[DFT-PBE] Y3Co4 (space group No. 63): crystal density = 6.47 g/cm3, energy above the convex hull of competing phases = 1 meV/atom, cohesion energy = 4.86 eV/atom, density of states at the Fermi level = 0.83 per eV per atom
[r²SCAN+U] NaCuNiF6 (space group No. 163): crystal density = 3.91 g/cm3, energy above the convex hull of competing phases = -6 meV/atom
[DFT-r2SCAN] Ce3NiSb6 (space group No. 12): crystal density = 7.33 g/cm3, energy above the convex hull of competing phases = 30 meV/atom, cohesion energy = 4.07 eV/atom, density of states at the Fermi level = 0.72 per eV per atom
[DFT-r2SCAN] NaBiCu2O4 (space group No. 63): crystal density = 6.74 g/cm3, energy above the convex hull of competing phases = 52 meV/atom, cohesion energy = 3.88 eV/atom
[DFT (LDA)] CaB2C6 (space group No. 42): crystal density = 2.24 g/cm3, density of states at the Fermi level = 0.009 per eV per atom
[DFT-r2SCAN] NaMn2As2 (space group No. 99): crystal density = 3.99 g/cm3, energy above the convex hull of competing phases = 129 meV/atom, cohesion energy = 3.11 eV/atom, density of states at the Fermi level = 0.60 per eV per atom
[DFT-r2SCAN] indium fluoride (space group No. 167): crystal density = 4.83 g/cm3, energy above the convex hull of competing phases = -919 meV/atom, cohesion energy = 4.06 eV/atom [experiment: density 4.39 g/cm³ (hexagonal, 298 K), cohesive energy 4.31 eV per atom (heats of formation)]
[DFT-r2SCAN] Rb3InSn4 (space group No. 63): crystal density = 3.99 g/cm3, energy above the convex hull of competing phases = 49 meV/atom, cohesion energy = 2.48 eV/atom
[DFT-PBE] BaPt (space group No. 225): crystal density = 8.31 g/cm3, cohesion energy = 4.36 eV/atom
[DFT-r2SCAN] BaAgF6 (space group No. 12): crystal density = 5.00 g/cm3, energy above the convex hull of competing phases = -43 meV/atom, cohesion energy = 3.53 eV/atom
[DFT-PBE] TlFeSe2 (space group No. 12): crystal density = 6.33 g/cm3, energy above the convex hull of competing phases = -18 meV/atom, cohesion energy = 3.41 eV/atom
[DFT-r2SCAN] MnCo2N (space group No. 5): crystal density = 7.63 g/cm3, energy above the convex hull of competing phases = 269 meV/atom, cohesion energy = 4.39 eV/atom, density of states at the Fermi level = 0.59 per eV per atom
[DFT-r2SCAN] Zr5Pt3Ga (space group No. 193): crystal density = 10.63 g/cm3, energy above the convex hull of competing phases = 118 meV/atom, cohesion energy = 6.23 eV/atom, density of states at the Fermi level = 0.69 per eV per atom
[DFT-r2SCAN] Fe3Ir4Al (space group No. 164): crystal density = 14.93 g/cm3, energy above the convex hull of competing phases = -1 meV/atom, density of states at the Fermi level = 0.24 per eV per atom
[DFT-PBE] TbAuCd (space group P-62m): crystal density = 11.20 g/cm3, density of states at the Fermi level = 0.71 per eV per atom
[DFT-r2SCAN] KAgSc2Se4 (space group No. 74): crystal density = 4.82 g/cm3, energy above the convex hull of competing phases = 70 meV/atom, cohesion energy = 4.25 eV/atom
[DFT-r2SCAN] strontium manganite (space group No. 194): crystal density = 5.17 g/cm3, energy above the convex hull of competing phases = 51 meV/atom, cohesion energy = 5.29 eV/atom
[DFT-r2SCAN] Sr2PdWO6 (space group P21/c): crystal density = 7.07 g/cm3, energy above the convex hull of competing phases = 104 meV/atom, cohesion energy = 5.67 eV/atom
[r²SCAN+rVV10] barium titanium germanate (space group No. 100): crystal density = 4.88 g/cm3, energy above the convex hull of competing phases = 25 meV/atom, cohesion energy = 5.84 eV/atom [experiment: density 4.89 g/cm³ (fresnoite type, powder, X-ray)]
[DFT-r2SCAN] K4Mn3NiP4 (space group No. 111): crystal density = 3.16 g/cm3, energy above the convex hull of competing phases = 69 meV/atom, cohesion energy = 3.19 eV/atom, density of states at the Fermi level = 0.25 per eV per atom
[DFT-r2SCAN] CrNiRh (space group No. 10): crystal density = 9.40 g/cm3, cohesion energy = 4.55 eV/atom, density of states at the Fermi level = 1.176 per eV per atom
[DFT-r2SCAN] tetragonal silicon disulfide: crystal density = 2.28 g/cm3, energy above the convex hull of competing phases = 20 meV/atom, cohesion energy = 4.26 eV/atom [experiment: SiS2 (Ibam): density 2020 kg/m³ (298 K), cohesive energy 4.21 eV per atom (heats of formation)]
[r²SCAN+rVV10] ThOsI (space group P63/mmc): crystal density = 9.73 g/cm3, energy above the convex hull of competing phases = 74 meV/atom, cohesion energy = 6.24 eV/atom, density of states at the Fermi level = 0.73 per eV per atom
[r²SCAN+rVV10] VNICl3 (space group P-1): crystal density = 3.21 g/cm3, energy above the convex hull of competing phases = 284 meV/atom, cohesion energy = 3.37 eV/atom